DFT results

Compound, System, Method, Ionization energy [eV]
chromium(III) oxide chloride, nanosheet, DFT-r2SCAN, 6.47